First-principles data

1. AlWReO8 [P3m1]: r²SCAN+rVV10 m_e* 7.40 m_0
2. Sr2EuCu2GaO7 [Ima2]: DFT (r2SCAN) m_e* 22.00 m_0
3. BaCa5Te6 [C2/m]: r²SCAN+rVV10 m_e* 0.38 m_0
4. Sr3CaCl4F4 [P4mm]: DFT (r2SCAN) m_e* 0.59 m_0
5. HBO2 [P21/c]: r²SCAN+rVV10 m_e* 0.57 m_0
6. PdSO3 [P21/m]: r²SCAN+rVV10 m_e* 0.46 m_0
7. Ba2TiSnO6 [Fm-3m]: DFT (r2SCAN) m_e* 3.50 m_0
8. ZnScGaO4 [R3m]: DFT (r2SCAN) m_e* 0.37 m_0